β-Si3N4 (P63/m), C on N's site next to C on Si's site, charge +2, spin 1/2, on the N site with 3 Si at a mean 1.73 Å, about Cs symmetry, nucleus: N with 1 C at 1.44 Å and 2 Si at 1.74 Å, 1.44 Å from the atom with the most spin / r2SCAN on HSE06 geometries / ¹⁴N quadrupole coupling constant e²qQ/h: -3.87 MHz / Voronoi spin population of the atom: 0.036 electrons